According to band alignment (HSE06, as a correction to r2SCAN+rVV10), the (01-11) face of Cs3K(TeO3)2 (space group P-3) (against: Si) (remark: about 0.6 eV more on a face of like energy) has an energy barrier for hole transfer from silicon at the most stable face with the HSE06 hybrid functional of -0.60 eV and a minimum band offset relative to silicon (HSE06) of -0.60 eV.